Simulation summary

When Y2MgRu2 (P4/mbm) is calculated with r2SCAN meta-GGA, the lightness (L*) is 81, the a* is -1, the CIE b* is 1 and the metric chroma C*ab is 1.